DFT results

Q: What does r²SCAN+rVV10 give for yttrium and tungsten co-doped tetragonal-phase Hf0.5Zr0.5O2 (P42/nmc), at 6.25% and 3.12% of cation sites, respectively (stress-free, one quasi-random Zr15Hf14Y2WO64 cell) (remark: this method missed its lab check)?
A: The ⟨ε^S⟩, static relative permittivity is 44.8, the smallest eigenvalue of the static ε_r tensor at zero strain change is 21.2, the intermediate principal clamped static permittivity ε^S is 47.4 and the largest principal low-frequency dielectric constant, clamped (fixed strain) is 65.7.

Q: What does r²SCAN give for tetragonal (P42/nmc) ZrO2 with Al on 6.25% of the cation sites and compensating vacancies on 1.56% of the O sites, with the dopants filling adjacent cation planes in turn, normal to the polar phase's c axis (stress-free, Zr30Al2O63 cell) (remark: the same calculation in r2SCAN+rVV10 missed its lab check)?
A: The ⟨ε^S⟩, static relative permittivity is 45.2, the smallest eigenvalue of the static ε_r tensor at zero strain change is 19.5, the intermediate principal clamped static permittivity ε^S is 55.7 and the largest principal low-frequency dielectric constant, clamped (fixed strain) is 60.3.

Task: estimate the GGA-PBEsol result for a NaCl-type MgO–ZnO superlattice with (111) orientation (1 and 1 cation planes in turn, stress-free, space group R-3m, pseudocubic axes a ≤ b ≤ c, single domain at 0 K and fixed strain) (remark: not checked against measurements; r2SCAN+rVV10 misses the rise in permittivity seen in real (Be,Mg)O films).
Answer: average total (electronic + ionic) dielectric constant 16.5, total (electronic + ionic) out-of-plane dielectric constant 14.7, static κ along the a axis 16.5, static ε_r along b 16.5 and zero-frequency relative permittivity for E ∥ c 16.5

Task: estimate the GGA-PBEsol result for (Sc, F) co-substituted perovskite BaTiO3 (1 Sc on Ti sites and 1 F on O sites per 8 formula units) (lowest arrangement found, stress-free, space group Cm, pseudocubic axes a ≤ b ≤ c, single domain at 0 K and fixed strain) (remark: the same calculation in r2SCAN+rVV10 missed its lab check; the cell is polar, so this may be a frozen ferroelectric's response).
Answer: average total (electronic + ionic) dielectric constant 49.1, static κ along the a axis 57.7, static ε_r along b 57.7 and zero-frequency relative permittivity for E ∥ c 32.0

Task: estimate the r²SCAN+rVV10 result for Hf0.5Zr0.5O2:Ti (Pca2₁, Ti on 12.5% of cation sites) ((001) film at -2% biaxial strain, one quasi-random Hf14Zr14Ti4O64 cell) (remark: not checked against measurements).
Answer: ⟨ε^S⟩, static relative permittivity 24.6, out-of-plane static dielectric constant at fixed strain 26.5, orientationally averaged ε_∞ 5.17, ε_a at fixed strain (static, long axis) 21.7, static dielectric tensor component ε_22 at constant strain 25.6 and static dielectric tensor component ε_33 at fixed strain, with 3 along the polar axis c 26.5

Q: What does LDA give for Ruddlesden-Popper Sr4Ti3O10 in which potassium occupies 2 of the Sr sites and tantalum occupies 2 of the Ti sites in each 2-formula-unit cell (lowest arrangement found, stress-free, space group C2, the ideal Ruddlesden-Popper cell's axes a ≤ b, single domain at 0 K and fixed strain) (remark: the same calculation in r2SCAN+rVV10 missed its lab check; the Ruddlesden-Popper cell can't hold tilts that may lower it; the cell is polar, so this may be a frozen ferroelectric's response)?
A: The average total (electronic + ionic) dielectric constant is 79.5, the static κ along the a axis is 109, the static ε_r along b is 110 and the zero-frequency relative permittivity for E ∥ c is 19.4.

Q: What does GGA-PBEsol give for the tetragonal P42/nmc phase of Hf0.5Zr0.5O2 with Ca on 3.12% of the cation sublattice, 1.56% of O sites vacant for charge compensation and a further 1.56% vacant without compensation (stress-free, one quasi-random Zr16Hf15CaO62 cell) (remark: the same calculation in r2SCAN+rVV10 missed its lab check; functionals disagree widely)?
A: The ⟨ε^S⟩, static relative permittivity is 62.8, the smallest eigenvalue of the static ε_r tensor at zero strain change is 21.4, the intermediate principal clamped static permittivity ε^S is 64.0 and the largest principal low-frequency dielectric constant, clamped (fixed strain) is 103.0.

Task: estimate the r²SCAN+rVV10 result for monoclinic (P21/c) Hf0.5Zr0.5O2 with Ag on 6.25% of the cation sites and compensating vacancies on 4.69% of the O sites (stress-free, one quasi-random Hf15Zr15Ag2O61 cell).
Answer: ⟨ε^S⟩, static relative permittivity 17.8, smallest eigenvalue of the static ε_r tensor at zero strain change 15.2, intermediate principal clamped static permittivity ε^S 18.7 and largest principal low-frequency dielectric constant, clamped (fixed strain) 19.5